Calculated properties

Formula & Case & Theory & Remark & ¹¹⁵In quadrupole coupling C_Q (eQV_zz/h) [MHz] & EFG asymmetry parameter η \\
\hline
amorphous InGaZnO4 (cooled at 270 K/ps) & In atom (with a share of the trapped electrons; neighbours O at 2.05, 2.21, 2.23, 2.26 and 2.39 Å; nearest metal In at 2.83 Å; 3.67 Å from the defect) at interstitial H (charge -1; as a hydroxyl; nearest metals Ga at 2.5 Å, In at 2.7 Å, Zn at 3.0 Å, In at 3.4 Å and In at 3.5 Å) & HSE06 on r²SCAN geometries & such values missed their lab check, which had only other elements; a learned potential made the glass; it may ionize in a larger cell; metals trap two of the electrons, and in HSE06 such forms are almost never as stable as charge +1 & -260 & 0.26 \\